DFT results

1. intermetallic Zr3Ir2In3 (#189): DFT-r2SCAN ωp 3.33 eV, root-mean-square Fermi velocity 5.05 ×10⁵ m/s, ρ0λ product 23.9 ×10⁻¹⁶ Ω m², lowest free-carrier plasma energy 2.19 eV, largest principal value of ωp 4.86 eV, ρλ product along the best axis 11.8 ×10⁻¹⁶ Ω m²
2. intermetallic Nb5Bi4 (#87): DFT-r2SCAN ωp 2.54 eV, root-mean-square Fermi velocity 3.47 ×10⁵ m/s, ρ0λ product 27.7 ×10⁻¹⁶ Ω m², lowest free-carrier plasma energy 2.53 eV, largest principal value of ωp 2.55 eV, ρλ product along the best axis 24.8 ×10⁻¹⁶ Ω m²
3. intermetallic La2MgAl2 (#65): DFT-r2SCAN ωp 3.02 eV, root-mean-square Fermi velocity 2.95 ×10⁵ m/s, ρ0λ product 17.5 ×10⁻¹⁶ Ω m², lowest free-carrier plasma energy 2.65 eV, largest principal value of ωp 3.46 eV, ρλ product along the best axis 13.4 ×10⁻¹⁶ Ω m²
4. Ir2EuLaB2N2 (#99): DFT-r2SCAN ωp 3.44 eV, root-mean-square Fermi velocity 3.26 ×10⁵ m/s, ρ0λ product 18.5 ×10⁻¹⁶ Ω m², lowest free-carrier plasma energy 1.86 eV, largest principal value of ωp 4.00 eV, ρλ product along the best axis 14.3 ×10⁻¹⁶ Ω m²